First-principles data

At the r2SCAN level, Ru5Mn3 (I4/mmm, no. 139) (remark: not the ground state; doubtful) shows an aggregate shear-wave velocity VS of 2.808 km/s and a ΘD (elastic) of 391.4 K.
At the r2SCAN-L level, Cs2NbBr4I2 (I4/mmm, no. 139) shows a calculated band gap of 0.0 eV.